Nb2Si3C3Sn2 (R3m) by PBEsol → mean density of states in a window of roughly ±0.2 eV centred on EF 0.568 states/eV per atom
ordered SnS0.5Se1.5 (P3m1) by LDA (VWN) → mean density of states in a window of roughly ±0.2 eV centred on EF 0.423 states/eV per atom
Ni3PtGeSi3 (Pm), under uniaxial strain of +3% in the [001] direction, other dimensions fixed by LDA → mean density of states in a window of roughly ±0.2 eV centred on EF 0.368 states/eV per atom
RuTiSr2O6 (I4/m), -2% (110) biaxial strain by PBE → mean density of states in a window of roughly ±0.2 eV centred on EF 0.569 states/eV per atom, strain energy 11.90 meV per atom, half-trace of the in-plane stress tensor (compression negative) -7.924 GPa
fluorite-type cobalt disilicide by PBE → mean density of states in a window of roughly ±0.2 eV centred on EF 0.351 states/eV per atom, average Fermi velocity 7.341 10⁵ m/s
Ce2GaSb4As (I4mm), -3.6% biaxial strain in the (001) plane by PBEsol → mean density of states in a window of roughly ±0.2 eV centred on EF 0.955 states/eV per atom, strain energy 28.09 meV per atom, half-trace of the in-plane stress tensor (compression negative) -5.424 GPa
ordered Nb0.25Ta0.75Si (Pmmm), P = 5 GPa by revTPSS → mean density of states in a window of roughly ±0.2 eV centred on EF 0.398 states/eV per atom
InCu (P4/mmm), lattice parameters set to AgIn values by rSCAN → mean density of states in a window of roughly ±0.2 eV centred on EF 0.384 states/eV per atom, average Fermi velocity 11.60 10⁵ m/s
SnHfSe2Te2, two-dimensional (2D) nanosheet by LDA → mean density of states in a window of roughly ±0.2 eV centred on EF 0.270 states/eV per atom
Al3B2As3Sb2 (R3m), P = 4 GPa by r²SCAN → mean density of states in a window of roughly ±0.2 eV centred on EF 0.056 states/eV per atom
diplatinum silicide (Pt2Si) (I4/mmm), +1% (001) biaxial strain by revPBE → mean density of states in a window of roughly ±0.2 eV centred on EF 0.301 states/eV per atom, average Fermi velocity 9.002 10⁵ m/s, strain energy 2.829 meV per atom, half-trace of the in-plane stress tensor (compression negative) 2.449 GPa
Mo2N (I41/amd), +2% biaxial strain in the (001) plane, other dimensions held by PBEsol → mean density of states in a window of roughly ±0.2 eV centred on EF 0.723 states/eV per atom, strain energy 21.38 meV per atom, half-trace of the in-plane stress tensor (compression negative) 13.94 GPa
In2Pd (Immm) by LDA → mean density of states in a window of roughly ±0.2 eV centred on EF 0.222 states/eV per atom, average Fermi velocity 11.67 10⁵ m/s
HfTiVN3 (P3m1), -1.6% biaxial strain in the (10-10) plane by WC → mean density of states in a window of roughly ±0.2 eV centred on EF 0.492 states/eV per atom
SbBN2 (P3m1) by PBEsol → mean density of states in a window of roughly ±0.2 eV centred on EF 0.231 states/eV per atom, average Fermi velocity 4.482 10⁵ m/s
tantalum mononitride (TaN) (P63/mmc) by PBEsol → mean density of states in a window of roughly ±0.2 eV centred on EF 0.260 states/eV per atom, average Fermi velocity 4.804 10⁵ m/s